Within r²SCAN, CaY3In2 (Pmma) is found to have a shear modulus of 33.6 GPa, a Young's modulus of 82.6 GPa, a Poisson ratio of 0.23, a density of 5.16 g/cm³, a hydrostatic bulk modulus of 50.7 GPa and a universal anisotropy index of 0.19.

Ba₂Ni₅Ge₄ (C2/m) was studied in r²SCAN, where its shear modulus equals 27.6 GPa, its Young's modulus equals 73.2 GPa, its Poisson ratio equals 0.32, its density equals 6.78 g/cm³, its hydrostatic bulk modulus equals 68.4 GPa and its universal anisotropy index equals 3.1.

SmScGe (I4/mmm) was studied in r²SCAN, where its shear modulus equals 50.4 GPa, its Young's modulus equals 123 GPa, its Poisson ratio equals 0.22, its density equals 6.15 g/cm³, its hydrostatic bulk modulus equals 73.7 GPa and its universal anisotropy index equals 0.22.

Rb₂(NH₃)₂C₂ (C2/m) was studied in r²SCAN, where its shear modulus equals 7.5 GPa, its Young's modulus equals 19.9 GPa, its Poisson ratio equals 0.32, its density equals 2.53 g/cm³, its hydrostatic bulk modulus equals 16.4 GPa and its universal anisotropy index equals 3.3.